Calculated properties

Calculations on V_O near the interface of an amorphous Al2O3 layer on bixbyite In2O3(001) (2.5 Å into bixbyite In2O3 from interface 2, site bonded to 4 In) with HISS (remark: one site in one model; shallow levels aren't counted) yield a stable charge with the Fermi level at the VBM of bixbyite In2O3 of 2 e and a stable charge with the Fermi level at the CBM of bixbyite In2O3 of 0.00 e.